Crystal, Symmetry, Functional, Remark, Result
Sr2NiMoO6, "I4/m, No. 87", HSE06 hybrid DFT, -, calculated least direct gap 3.38 eV
BaNdGaO4, "P212121, No. 19", r2SCAN+rVV10, 4f levels left out, calculated least direct gap 4.48 eV
Nb2AsO6F, "Imma, No. 74", HSE06 hybrid DFT, -, calculated least direct gap 3.10 eV
cubic KAlO2, -, r2SCAN meta-GGA, -, calculated least direct gap 3.71 eV
orthorhombic HoAlO3, -, HSE06 hybrid DFT, 4f levels left out, calculated least direct gap 7.64 eV; calculated band gap with spin-orbit coupling 7.56 eV
SrY2Se4, "Pnma, No. 62", HSE06 hybrid DFT, -, calculated least direct gap 2.21 eV
Ba2Sn3O8, P21/m, r2SCAN0, -, calculated least direct gap 4.80 eV; density 5.41 g/cm³; energy above competing phases 204 meV/atom
orthorhombic perovskite BaPbO3, -, HSE06 hybrid DFT, -, calculated least direct gap 0.50 eV; calculated band gap with spin-orbit coupling 0.48 eV